Crystal & System & Functional & Remark & Result \\
\hline
Ni(cyclo[CCHCHCHCH])Cp adsorbed on Al/Ni-terminated NiAl(110) & - & r2SCAN+rVV10//rev-vdW-DF2 & the same calculation in rev-vdW-DF2 missed its lab check & formation energy (against Ni(s), CH4(g) and H2(g)) 12.33 eV \\
Ti(HN(CH3)2)(N(CH3)2)(NH2)Cp adsorbed on N/Ti-terminated TiN(100) & - & rev-vdW-DF2 & this method missed its lab check & formation energy (against Ti(s), CH4(g), NH3(g) and H2(g)) 5.84 eV \\
O-site N in amorphous In-Zn mixed oxide ([In]:[Zn] = 5:1) & E$_{F}$ at CBM, vs. ½N$_{2}$ and ½O$_{2}$, original O-site coordination: 1 Zn (1.93 Å) + 2 In (2.10, 2.14 Å) & DD-PBE0 & a learned potential made the glass; not checked against measurements, and a related check on crystals missed; one site in one model & formation energy (charge +1) 4.54 eV; formation energy (charge -1) 4.31 eV \\
SiHCl$_{2}$ on the Si-terminated C49-TiSi$_{2}$(021) surface (a < c < b) & - & rev-vdW-DF2 & this method missed its lab check & formation energy (against HCl(g), SiH4(g) and H2(g)) -2.53 eV \\
oxygen interstitial (O_i) in a-In-Ga-Zn-O with In:Ga:Zn = 2:1:1 & site forming a peroxide in charge state 0, one O bonded to Ga (2.09 Å) and In (2.29 Å), the other to two In (2.18 and 2.19 Å), Fermi level at the CBM, relative to ½O$_{2}$ & HSE06 & a learned potential made the glass; not checked against measurements, and a related check on crystals missed; a single hole may be bound too weakly; one site in one model & formation energy (charge -1) 0.35 eV \\
SiHCl2 adsorbed on Si-terminated NiSi2(111) & - & optB88-vdW//rev-vdW-DF2 & the same calculation in rev-vdW-DF2 missed its lab check & formation energy (against HCl(g), SiH4(g) and H2(g)) -2.54 eV \\
CCCCC adsorbed on Ru(0001) & - & optB88-vdW//rev-vdW-DF2 & the same calculation in rev-vdW-DF2 missed its lab check & formation energy (against CH4(g) and H2(g)) 7.62 eV \\
interstitial oxygen in amorphous gallium zinc oxide (Ga:Zn = 2:1) & at a site where it rests at charge 0 as a peroxide ion, with O bonded to Ga at 1.92 Å, Zn at 1.96 Å, and O bonded to Ga at 1.87 Å, Fermi level at the conduction band minimum, against ½O2 & r2SCAN & a learned potential made the glass; not checked against measurements, and a related check on crystals missed; one site in one model & formation energy (charge -2) -2.12 eV \\